Calculated properties

1. Cs2HfBr5I (I4mm): r²SCAN formation energy -1.98 eV/atom
2. Ti2Rh5Si (Pbam): SevenNet-l3i5 (machine-learned potential) formation energy -0.86 eV/atom
3. AlGaSSe2 (#9): PET-OMAD-S (machine-learned potential) formation energy -0.74 eV/atom
4. YRu4P2 (P42/mnm): PET-MAD-S 1.6 (machine-learned potential) formation energy -0.78 eV/atom
5. Au2Ni6Pb11Sn (#6): r²SCAN formation energy 0.04 eV/atom
6. Br4I2Rb2Ti (#12): r²SCAN formation energy -1.70 eV/atom
7. Cs2SrPb2Se4 (C2/m): r2SCAN+rVV10 (remark: doubtful: it includes the strain energy of another functional's geometry) formation energy -1.28 eV/atom
8. GaIn3N6Sc2 (#12): r2SCAN+SOC (remark: doubtful: it includes the strain energy of another functional's geometry) formation energy -0.65 eV/atom
9. C2I6SiY6 (#12): SCAN+rVV10 (remark: doubtful: it includes the strain energy of another functional's geometry) formation energy -1.37 eV/atom
10. CoCu3Pt2Ti2 (#6): r²SCAN formation energy -0.43 eV/atom
11. BiGa2O6Sb (#8): HSE06 formation energy -1.56 eV/atom
12. Hf3ZrRh2 (P4/mmm): HSE06 (remark: doubtful: it includes the strain energy of another functional's geometry) formation energy -0.68 eV/atom
13. BaMgO8Ru2 (#82): HSE06 (remark: doubtful: it includes the strain energy of another functional's geometry) formation energy -1.36 eV/atom
14. ordered Pt2Ge0.2Si0.8 (#12): HSE06 (remark: doubtful: it includes the strain energy of another functional's geometry) formation energy -0.80 eV/atom
15. SnTiZr (#129): PET-OMAD-S (machine-learned potential) formation energy -0.52 eV/atom
16. cubic MgO2: PBEsol formation energy -1.82 eV/atom; vs experiment: formation enthalpy -148.9 kcal/mol (298 K)
17. NiSe6Ta2 (#12): r2SCAN+rVV10 (remark: doubtful: it includes the strain energy of another functional's geometry) formation energy -0.75 eV/atom
18. Al3Ru (#136): LDA (remark: doubtful: it includes the strain energy of another functional's geometry) formation energy -0.46 eV/atom
19. Pd8SbSe2 (#12): PET-OMAD-S (machine-learned potential) formation energy -0.29 eV/atom
20. BaTl2Mo2O8 (R-3m): r²SCAN formation energy -2.20 eV/atom
21. Cu4P2Y (#136): r²SCAN formation energy -0.61 eV/atom
22. Co2Cu2Se8SnTi (#12): LDA (remark: doubtful: it includes the strain energy of another functional's geometry) formation energy -0.44 eV/atom
23. BaZnInGa2 (Imm2): r2SCAN+SOC formation energy -0.45 eV/atom
24. Ga8InZn6 (#148): PET-MAD-S 1.6 (machine-learned potential) formation energy 0.08 eV/atom
25. Hg2S3SeZn2 (#6): r²SCAN formation energy -0.56 eV/atom
26. Pb3Se4Sn (#139): LDA (remark: doubtful: it includes the strain energy of another functional's geometry) formation energy -0.50 eV/atom
27. CaYSn2 (P4/mmm): PBEsol formation energy -0.72 eV/atom
28. HfMn5O6 (#174): HSE06 (remark: not the ground state) formation energy -1.90 eV/atom
29. Si2Ta2V (#127): vdW-DF-C09 (remark: doubtful: it includes the strain energy of another functional's geometry) formation energy -0.55 eV/atom
30. As2Au2SSe (#7): vdW-DF3-opt2 (remark: doubtful: it includes the strain energy of another functional's geometry) formation energy -0.06 eV/atom
31. Cu3TaTi3 (#183): PET-OMAD-S (machine-learned potential) formation energy -0.07 eV/atom
32. S2Se2TaW (#8): r2SCAN+SOC (remark: doubtful: it includes the strain energy of another functional's geometry) formation energy -0.89 eV/atom